Calculated properties

compound; symmetry; theory; result
AcHF4; Cmcm; r2SCAN; "dNN(H–F) 1.04 Å; dNN(Ac–F) 2.48 Å"
La-Ni-Ru compound La2Ni2Ru; C2/c; r2SCAN; "nearest-neighbour Ni–Ni distance 2.46 Å; dNN(Ni–Ru) 2.53 Å; dNN(La–Ru) 2.80 Å"
Cs3TaF8; P63mc; r2SCAN; "dNN(Ta–F) 1.96 Å; dNN(Cs–F) 3.00 Å"
Hf-Ta-Zn compound Hf2TaZn6; P6/mmm; r2SCAN; "nearest-neighbour Zn–Zn distance 2.43 Å; dNN(Ta–Zn) 2.87 Å; dNN(Hf–Zn) 2.90 Å"
Y2Ru5B4; Fmmm; r2SCAN; "dNN(Ru–B) 2.10 Å; dNN(Y–Ru) 3.02 Å"
Ca-Pt-In compound CaPt4In6; I-42m; r2SCAN; "dNN(Pt–In) 2.64 Å; dNN(Ca–Pt) 3.26 Å"
thallium hafnium tungsten oxide (Tl2HfW3O12); R-3m; r2SCAN; "dNN(W–O) 1.88 Å; dNN(Hf–O) 2.07 Å; dNN(Tl–O) 2.87 Å"
Zr-Ga compound Zr3Ga; I4/mmm; r2SCAN; "dNN(Zr–Ga) 3.00 Å; nearest-neighbour Zr–Zr distance 3.00 Å"
Y-Zn-In compound Y3ZnIn2; P4/mmm; r2SCAN; "dNN(Y–Zn) 3.09 Å; dNN(Y–In) 3.24 Å"
C18H12F4; P-1; r2SCAN+rVV10; "dNN(C–H) 1.08 Å; dNN(C–F) 1.35 Å; nearest-neighbour C–C distance 1.36 Å"
NaSbO2; C2/c; r2SCAN; "dNN(Sb–O) 1.98 Å; dNN(Na–O) 2.29 Å"
Ca-Ga-Al compound CaGa2Al2; I4/mmm; r2SCAN; "nearest-neighbour Ga–Ga distance 2.47 Å; dNN(Ga–Al) 2.60 Å; dNN(Ca–Ga) 3.24 Å"